Simulation summary

## ZnGeAsP in I212121, temperature: 300
PBEsol results
lattice thermal conductivity in its best direction at 300 K by the Boltzmann equation in PBEsol: 21.32 W/(m K)
mean lattice thermal conductivity with one isotope of each element at 300 K by the Boltzmann equation in PBEsol: 20.99 W/(m K)
share of the heat-carrying phonons' scattering that is by four-phonon collisions at 300 K by the Boltzmann equation in PBEsol: 9.0 %
free path beyond which half of the heat is carried at 300 K by the Boltzmann equation in PBEsol: 309.0 nm
lattice thermal conductivity along a at 300 K by the Boltzmann equation in PBEsol: 19.87 W/(m K)
lattice thermal conductivity along b at 300 K by the Boltzmann equation in PBEsol: 21.32 W/(m K)

## low-temperature Ru2Ge3, temperature: 300
PBEsol results
lattice thermal conductivity in its best direction at 300 K by the Boltzmann equation in PBEsol: 2.81 W/(m K)
mean lattice thermal conductivity with one isotope of each element at 300 K by the Boltzmann equation in PBEsol: 2.71 W/(m K)
share of the heat-carrying phonons' scattering that is by four-phonon collisions at 300 K by the Boltzmann equation in PBEsol: 6.9 %
free path beyond which half of the heat is carried at 300 K by the Boltzmann equation in PBEsol: 26.1 nm
lattice thermal conductivity along a at 300 K by the Boltzmann equation in PBEsol: 2.36 W/(m K)
lattice thermal conductivity along b at 300 K by the Boltzmann equation in PBEsol: 2.75 W/(m K)

## Hg2MgSe2S in Cmc21, temperature: 300
PBEsol results
lattice thermal conductivity in its best direction at 300 K by the Boltzmann equation in PBEsol: 0.87 W/(m K)
mean lattice thermal conductivity with one isotope of each element at 300 K by the Boltzmann equation in PBEsol: 0.71 W/(m K)
share of the heat-carrying phonons' scattering that is by four-phonon collisions at 300 K by the Boltzmann equation in PBEsol: 40.6 %
free path beyond which half of the heat is carried at 300 K by the Boltzmann equation in PBEsol: 35.0 nm
lattice thermal conductivity along a at 300 K by the Boltzmann equation in PBEsol: 0.62 W/(m K)
lattice thermal conductivity along b at 300 K by the Boltzmann equation in PBEsol: 0.62 W/(m K)

## LiZn2GaS4 in I-42m, temperature: 300
PBEsol results
lattice thermal conductivity in its best direction at 300 K by the Boltzmann equation in PBEsol: 16.31 W/(m K)
mean lattice thermal conductivity with one isotope of each element at 300 K by the Boltzmann equation in PBEsol: 15.89 W/(m K)
share of the heat-carrying phonons' scattering that is by four-phonon collisions at 300 K by the Boltzmann equation in PBEsol: 12.3 %
free path beyond which half of the heat is carried at 300 K by the Boltzmann equation in PBEsol: 222.6 nm
lattice thermal conductivity along a at 300 K by the Boltzmann equation in PBEsol: 14.92 W/(m K)
lattice thermal conductivity along b at 300 K by the Boltzmann equation in PBEsol: 14.92 W/(m K)

## chalcopyrite copper aluminium ditelluride, temperature: 300
PBEsol results
lattice thermal conductivity in its best direction at 300 K by the Boltzmann equation in PBEsol: 11.81 W/(m K)
mean lattice thermal conductivity with one isotope of each element at 300 K by the Boltzmann equation in PBEsol: 12.00 W/(m K)
share of the heat-carrying phonons' scattering that is by four-phonon collisions at 300 K by the Boltzmann equation in PBEsol: 18.5 %
free path beyond which half of the heat is carried at 300 K by the Boltzmann equation in PBEsol: 267.7 nm
lattice thermal conductivity along a at 300 K by the Boltzmann equation in PBEsol: 11.81 W/(m K)
lattice thermal conductivity along b at 300 K by the Boltzmann equation in PBEsol: 11.81 W/(m K)
experiment: thermal conductivity 0.0325 W/(cm K) (chalcopyrite)

## AlCdAsSe in R3m, temperature: 300
PBEsol results
lattice thermal conductivity in its best direction at 300 K by the Boltzmann equation in PBEsol: 10.82 W/(m K)
mean lattice thermal conductivity with one isotope of each element at 300 K by the Boltzmann equation in PBEsol: 10.08 W/(m K)
share of the heat-carrying phonons' scattering that is by four-phonon collisions at 300 K by the Boltzmann equation in PBEsol: 19.9 %
free path beyond which half of the heat is carried at 300 K by the Boltzmann equation in PBEsol: 49.7 nm
lattice thermal conductivity along a at 300 K by the Boltzmann equation in PBEsol: 10.82 W/(m K)
lattice thermal conductivity along b at 300 K by the Boltzmann equation in PBEsol: 10.82 W/(m K)

## Zn2NI in Pnma, temperature: 300
PBEsol results
lattice thermal conductivity in its best direction at 300 K by the Boltzmann equation in PBEsol: 1.86 W/(m K)
mean lattice thermal conductivity with one isotope of each element at 300 K by the Boltzmann equation in PBEsol: 1.63 W/(m K)
share of the heat-carrying phonons' scattering that is by four-phonon collisions at 300 K by the Boltzmann equation in PBEsol: 37.0 %
free path beyond which half of the heat is carried at 300 K by the Boltzmann equation in PBEsol: 5.2 nm
lattice thermal conductivity along a at 300 K by the Boltzmann equation in PBEsol: 1.41 W/(m K)
lattice thermal conductivity along b at 300 K by the Boltzmann equation in PBEsol: 1.86 W/(m K)

## RbSn3As3 in Pnma, temperature: 300
PBEsol results
lattice thermal conductivity in its best direction at 300 K by the Boltzmann equation in PBEsol: 2.34 W/(m K)
mean lattice thermal conductivity with one isotope of each element at 300 K by the Boltzmann equation in PBEsol: 1.12 W/(m K)
share of the heat-carrying phonons' scattering that is by four-phonon collisions at 300 K by the Boltzmann equation in PBEsol: 14.4 %
free path beyond which half of the heat is carried at 300 K by the Boltzmann equation in PBEsol: 11.5 nm
lattice thermal conductivity along a at 300 K by the Boltzmann equation in PBEsol: 0.65 W/(m K)
lattice thermal conductivity along b at 300 K by the Boltzmann equation in PBEsol: 2.34 W/(m K)